Simulation summary

1. MoSnO2S2 (space group P3m1): r2SCAN+rVV10 ρ 5.51 g/cm³, ΔE vs. competing phases 116 meV per atom, cohesive energy Ec 4.88 eV per atom
2. MoHg3O6 (space group R-3): r2SCAN+U ΔHf -0.9 eV per atom